Calculated properties

Crystal, Space group, System, Method, Remark, Result
bond scission of adsorbed CH3C(C)OH that gives CH3C(C)O* and H* on iridium (111), -, -, RPBE//rev-vdW-DF2, -, forward activation barrier from the adsorbed reactant 0.38 eV
scission of surface-bound SiH3SiHSiH3 into surface-bound SiH3SiH and SiH3 on the Co/Si termination of CoSi(100), -, -, rev-vdW-DF2, -, "Si–Si distance at the transition state (breaking bond) 3.68 Å; rigid-slab imaginary frequency at the first-order saddle point, given as a positive number 140 cm-1; net Bader charge on the adsorbate in the activated complex 0.14 e; zero-point energy correction to the forward activation energy -0.02 eV"
TiSi2, Fddd, "boron diffusing interstitially, with a the shortest axis and c the longest, at the highest saddle for diffusion within the (001) plane, B next to 3 Si and 1 Ti, host Si displaced off the lattice sites", r2SCAN, -, minimum B-Si distance 1.93 Å; minimum B-Ti distance 2.22 Å; distance from B to the nearest ideal Si lattice site (vacant) 0.67 Å; jump length of B 2.40 Å
gas-phase reaction ZrCpCl3 → ZrCl3 + Cp, -, -, CCSD(T)//PBE0-D3(BJ), not checked against measurements, reaction enthalpy at 298 K 421.2 kJ/mol
ZrBe5, P6/mmm, r2SCAN-optimized geometry, PBEsol, -, "ρ₀λ product along a (constant mean free path approximation) 19.8 ×10⁻¹⁶ Ω m²; ρλ along the c axis at constant λ 20.1 ×10⁻¹⁶ Ω m²; ρλ (constant λ, from direction-averaged σ) 19.9 ×10⁻¹⁶ Ω m²"
reaction TiBr4(g) + 9/2 SiH2Cl2(g) → TiSi(s) + 3 SiHCl3(g) + 1/2 SiBr2(g) + 3/2 H2(g) + 3 HBr(g), -, -, CCSD(T) with measured sublimation enthalpies and rev-vdW-DF2's formation energy of the solid, -, enthalpy of reaction at 298 K 2.41 eV
monoclinic P21/c ZrO2 with uncompensated V_O on 3.12% of the O sites, -, "epitaxially constrained to the polar phase's 0% biaxially strained (001) plane, in its own most stable orientation, Zr32O62 cell", LDA, not checked against measurements, "min(a_pc, b_pc, c_pc) 5.017 Å; intermediate axis length of the pseudocubic unit cell 5.212 Å; largest of the three pseudocubic cell lengths 5.217 Å"
homogeneous gas reaction in which Ru(CO)4 oxidatively adds CH3CH2I to afford Ru(C2H5)I(CO)4, -, -, ωB97X-D3(BJ), -, Hirshfeld charge on Ru in the product 0.27 e
hcp Ru(0001) / 7 atomic planes of N-terminated rock-salt TiN(111) / fcc Rh(111) junction, -, "stacking sequence from the bottom, 9:7:9 surface-cell match, coherency strain at most 1.4%, relative azimuthal rotation of close-packed rows between neighbours 19° then 19°", LAK + Landauer transport, the same calculation in r2SCAN missed its lab check on sharp joins of pure metals; an idealized interface, "area-normalized resistance 2.23 fΩ m²; average electron reflection coefficient, incident from the bottom Ru 79.0 %; electron reflection coefficient R (mean), top Rh side incidence 83.6 %; Landauer conductance per unit area 0.3649 ×10¹⁵ S/m²"
reaction Cu(acac)2* → Cu(CH3C(O)CHC(CH2)O)(acac)* + H* on Al-terminated θ-CuAl2(001) precovered with 15.9 Al per nm², -, "1.83 nm² cell, acac: acetylacetonate", harmonic transition-state theory on r2SCAN+rVV10//rev-vdW-DF2, "the same calculation in rev-vdW-DF2 missed its lab check on clean surfaces' barriers; may be too fast, as any rise to the separated fragments isn't counted", log10 of the reactive sticking probability at 300 °C 0.0
CH3CH2OH adsorbate on Rh(111), -, -, rev-vdW-DF2, -, ΔZPE of adsorption 0.02 eV; adsorbate net charge from Bader charge analysis 0.05 e; work function shift on adsorption at 1 adsorbate per 1.01 nm² -0.87 eV; highest unscaled harmonic adsorbate frequency ω_max 3512 cm-1
Nb2N, P-31m, "neutral vacant niobium site, referenced to elemental Nb", r2SCAN+rVV10 on rescaled r2SCAN geometries, not checked against measurements, ΔE_f 3.10 eV
gas-phase reaction Te(NiPr2)2 → TeH(NiPr2) + iPrN=CMe2, -, -, transition-state theory on ωB97M(2)//PBE0-D3(BJ), not checked against measurements, log10[k∞(200 °C)/s⁻¹] -7.9; log10[k∞(300 °C)/s⁻¹] -4.2; log10[k∞(400 °C)/s⁻¹] -1.5
amorphous InZnO_x (In/Zn = 1/1), -, "O atom (bonded to 1 In and 3 Zn; 2.84 Å from the defect) at an O vacancy holding one H (charge +1; as H on metal; the missing O was bonded to 1 In and 3 Zn; nearest metals Zn at 1.9 Å, Zn at 2.0 Å, Zn at 2.1 Å, Zn at 2.7 Å and In at 3.0 Å)", r2SCAN, "not checked against measurements; a learned potential made the glass; includes a lasting rearrangement of the glass; without the cell's charged background, about 0.2 eV higher per unit of positive charge; with the core hole its sign may differ", initial-state O 1s core-level binding energy shift relative to the O average in the defect-free film 0.33 eV; initial-state chemical shift of the O 1s XPS binding energy from the same atom's defect-free value 0.11 eV
"hydroxylated (010) face of beta-Ga2O3, originally bearing 5.8 terminal and 5.8 bridging OH per square nanometer, of which 11.6 per square nanometer are replaced by bromine", -, surface unit cell of 1.37 nm², r2SCAN+rVV10, "a rebuilt layer, which a real surface needn't reach; from a provisional projection", "mean ICOHP per Br-Ga bond, added Br with 1 Ga neighbors -6.56 eV; mean ICOBI per Br–Ga bond, added Br with 1 Ga neighbours 0.96"
organosilicate glass (SiCOH) with CH2 as a quarter of its bridges (modelled as Si32C16O48H32), -, "reaction Si-O + HF → Si-F + H-O of one molecule with one Si-O bond, mean over 3 typical bonds", r2SCAN on r2SCAN+rVV10 geometries, "barely checked against measurements; the glass is a bond-switching model; probably about 0.2 eV too low, to judge by coupled cluster on molecules", TS energy (relative to the isolated molecule and bare glass) 1.15 eV; ΔE‡ relative to the molecule's lowest minimum beside the bond 1.52 eV
reaction Co(CO)3(NO)(g) + 2/3 Si3H8(g) → CoSi2(s) + 3 CO(g) + 1/6 H2(g) + NH3(g) + H2O(g), -, -, optB88-vdW//rev-vdW-DF2, "this method missed its lab check, putting depositions too far uphill", "reaction energy (electronic) -1.94 eV; ΔG_rxn (200 °C, each gas at 1 bar) -3.76 eV; ΔG_rxn (300 °C, each gas at 1 bar) -4.18 eV; ΔG_rxn (400 °C, each gas at 1 bar) -4.59 eV"
gas-phase reaction VO(OiPr)3 + HF → VOF(OiPr)2 + iPrOH, -, -, transition-state theory on r2SCAN-D4//PBE0-D3(BJ), not checked against measurements; the barrier from the reactants' complex may be much higher, log10 of the rate per molecule in s⁻¹ at a co-reactant partial pressure of 100 Pa and 200 °C 2.5; log10 of the rate per molecule in s⁻¹ at a co-reactant partial pressure of 100 Pa and 300 °C 2.6; log10 of the rate per molecule in s⁻¹ at a co-reactant partial pressure of 100 Pa and 400 °C 2.7
amorphous InGaZnO4 with a low mass density of 4.75 g cm⁻³, -, "O atom (bonded to 1 In, 1 Ga and 2 Zn; 3.76 Å from the defect) at interstitial H (charge -1; as H on metal; nearest metals Ga at 1.6 Å, Ga at 3.3 Å, Zn at 3.5 Å, Zn at 3.5 Å and Ga at 3.6 Å)", HSE06 on r2SCAN geometries, such values missed their lab check; a learned potential made the glass; usually not the lowest form at this charge; includes a lasting rearrangement of the glass, nuclear quadrupole coupling constant C_Q of ¹⁷O 2.33 MHz
free pair of neutral hydrogen and aluminum atoms, -, most stable electronic state found within the spin-unrestricted approach, scalar-relativistic Hartree-Fock, unlike r2SCAN's, N↑ − N↓ at 0.6 Å separation 2
the reaction 3 MoCl4(g) + SiHCl3(g) + 7 H2(g) → Mo3Si(s) + 15 HCl(g), -, -, ωB97M(2) with measured sublimation enthalpies and rev-vdW-DF2's formation energy of the solid, the same calculation in ωB97M-V missed its lab check, enthalpy of reaction at 298 K -0.12 eV
wurtzite GaN, P63mc, "vacancy of Ga next to interstitial F, charge -2, atom: N with 3 Ga at 1.84 Å, 2.6 Å from the defect", HSE06 ΔSCF on r2SCAN geometries, such values missed their lab check, N 1s XPS chemical shift relative to the defect-free host -2.36 eV
a-In-Ga-Zn-O (In:Ga:Zn = 1:4:1) containing an H_i defect, -, 174-atom model no. 1, r2SCAN + transition-state theory, "a learned potential made the glass; the activation energy is too high, to judge by measurements", "common logarithm of the defect's effective diffusion coefficient in cm² s⁻¹, 100 °C, E_F = E_C, trapping at charge -1 included -18.2; common logarithm of the defect's effective diffusion coefficient in cm² s⁻¹, 200 °C, E_F = E_C, trapping at charge -1 included -14.8; common logarithm of the defect's effective diffusion coefficient in cm² s⁻¹, 300 °C, E_F = E_C, trapping at charge -1 included -12.6; common logarithm of the defect's effective diffusion coefficient in cm² s⁻¹, 400 °C, E_F = E_C, trapping at charge -1 included -11.1"
Ga-doped 3C-SiC (F-43m) with 6.25% of the C sites substituted (3.0×10²¹ cm⁻³), -, "periodically repeated neutral dopants, lattice constants fixed at the undoped r2SCAN values, no SOC", TASK on r2SCAN geometries, not checked against measurements; its carriers are neither clearly free nor bound; the valence band edge is ill-defined, computed mean energy of the second-lowest majority-spin impurity band in the gap (above the valence band edge) 1.07 eV; computed bottom of the second-lowest majority-spin impurity band in the gap (above the valence band edge) 0.66 eV; computed top of the second-lowest majority-spin impurity band in the gap (above the valence band edge) 1.46 eV; filling of the second-lowest majority-spin impurity band in the gap 79 %; share on Ga of the second-lowest majority-spin impurity band in the gap 31 %; percentage of the second-lowest-energy majority-spin dopant-induced gap band residing on atoms next to gallium 24 %